First-principles data

r²SCAN gives calcium- and titanium-codoped wurtzite GaN, with 8.33% and 8.33% of cation sites occupied, respectively ((0001) film, equibiaxial strain +2%, one SQS realization, cell contents Ga40Ca4Ti4N48) (remark: the same calculation in HSE06 missed its lab check) a computed VBM–CBM gap (counting any defect levels) of 2.0 eV.

PBEsol + Boltzmann transport with a constant relaxation time predicts that hexagonal La-Cu compound LaCu2 (space group P6/mmm) (r²SCAN geometry) (remark: the same calculation in r2SCAN missed its lab check on Hall coefficients for a constant mean free path; the mean Hall coefficient's sign depends on the scattering that is assumed) has an initial slope dρ_H/dB of the ordinary Hall resistivity for B ∥ a at 295 K (negative if electron-like) of -0.823 ×10⁻¹⁰ m³/C, a weak-field ordinary Hall constant at 295 K for a c-axis field (positive if hole-like) of -1.07 ×10⁻¹⁰ m³/C and an ordinary R_H at 295 K (low-field limit, directional average, negative if electron-like) of -0.905 ×10⁻¹⁰ m³/C.

PBE0-D3(BJ) predicts that the gas-phase reaction Zr(NiPr2)(OMe)3 → ZrH(OMe)3 + iPrN=CMe2 (remark: not checked against measurements; the saddle lies below the separated products) has an enthalpy of activation at 298 K (one step) of 155.5 kJ/mol and an entropy of activation at 298 K and 1 bar (one step) of -31 J/(mol K).

r²SCAN gives an O atom (bonded to 2 In and 2 Zn; 2.95 Å from the defect) at an O vacancy holding one H (charge +1; as H on metal; the missing O was bonded to 4 In; nearest metals In at 2.0 Å, In at 2.3 Å, In at 2.6 Å, In at 2.6 Å and In at 3.5 Å) in a-In–Ga–Zn–O with cation ratio In:Ga:Zn = 4:1:1 (remark: not checked against measurements; a learned potential made the glass; without the cell's charged background, about 0.2 eV higher per unit of positive charge; with the core hole its sign may differ) a ΔE_B(O 1s, initial state) with respect to the pristine-film O average of 0.19 eV and a ΔE_B(O 1s, initial state) with respect to the same site in the defect-free cell of 0.14 eV.

r2SCAN+rVV10 gives substitutional Nb on the Mo site in freestanding 2H-MoSe2 monolayer (remark: such values missed their lab check) a (-/0) acceptor level above the valence band of 0.44 eV, a (-/0) acceptor level below the conduction band of 1.13 eV and an absolute (0/-1) transition level (vacuum level = 0) of -5.14 eV.

rev-vdW-DF2 gives the reaction Ti(C6H6)2* → Ti(cyclo[CCHCHCHCHCH])(C6H6)* + H* on Si-terminated TiSi(210) (axes b < c < a) a C-H bond length in the transition state (breaking bond) of 1.46 angstrom, an absolute value of the transition-state imaginary frequency, frozen slab of 882 cm-1, a net atomic Bader charges summed over the adsorbate in the transition state of -0.41 e and a ZPE correction to the forward barrier of -0.15 eV.

r2SCAN+rVV10 predicts that Al0.75Sc0.25N:Y (8.33 cat%), layered hexagonal structure with the layers fixed flat (wz (0001) in-plane lattice, ε_∥ = +1%, 1 SQS, Al32Sc12Y4N48) (remark: not checked against measurements) has an a-axis lattice constant of 3.317 angstrom and a c-axis lattice constant of 4.516 angstrom.

harmonic transition-state theory on optB88-vdW//rev-vdW-DF2 predicts that the reaction CH2CHCH2* + O* → CH2CCH2* + OH* on the Mo(111) surface (remark: the same calculation in rev-vdW-DF2 missed its lab check on barriers) has a log10 of the site-normalized forward rate constant in s⁻¹ at unit coverages, 200 °C of 0.5, a log10 of the site-normalized forward rate constant in s⁻¹ at unit coverages, 300 °C of 2.7, a log10 of the site-normalized forward rate constant in s⁻¹ at unit coverages, 400 °C of 4.2 and a log10 of the reverse rate constant in s⁻¹ at 300 °C, per site at unit coverages of 7.0.

GGA-PBEsol gives hexagonal Lu-Au-In compound LuAuIn (space group P-62m) (r²SCAN geometry) a product of bulk resistivity and electron mean free path for current along a, with constant mean free path of 61.1 ×10⁻¹⁶ Ω m², a product of bulk resistivity and electron mean free path for current along c, with constant mean free path of 10.7 ×10⁻¹⁶ Ω m² and a product of bulk resistivity and electron mean free path ρ_0λ (constant λ, conductivity averaged over directions) of 23.8 ×10⁻¹⁶ Ω m².

B2GP-PLYP-D3(BJ)//ωB97X-D3(BJ) gives gaseous Si2H5(NiPr2) (name: (diisopropylamino)disilane) (remark: not checked against measurements; the ion is at best metastable) an anion VDE of 0.34 eV.

HSE predicts that polar orthorhombic (Pca21) HfO2 with Sc on 6.25% of the cation sites, compensating vacancies on 1.56% of the O sites and uncompensated vacancies on 1.56% of the O sites (stress-free, one quasi-random Hf30Sc2O62 cell, single domain, axis 1 the long one and 3 along the polarization as counted from fluorite) (remark: not checked against measurements) has an elastic stiffness C44 of 91 GPa, an elastic stiffness C55 of 84 GPa and an elastic stiffness C66 of 121 GPa.

r2SCAN with half a core hole gives an O atom (neighbours Zn at 1.92 Å (which has 4 O), In at 2.09 Å (6 O), In at 2.15 Å (5 O)) in amorphous In-Zn-O with In:Zn = 1:3 (pristine structure from quench run 1, 1 eV line broadening, absolute energy scale set by the measured peak of ZnO) (remark: such values missed their lab check; a learned potential made the glass) an O K-edge onset energy (σ = 0.25 Mb) of 531.31 eV, an O K-edge XAS centroid (528–548 eV) of 538.47 eV, a location of the 1st of 3 maxima in the O K-edge absorption cross-section of 533.1 eV, an O K-edge XAS peak position (peak 2 of 3) of 536.3 eV and an O K-edge XAS peak energy E_peak (3rd of 3) of 538.8 eV.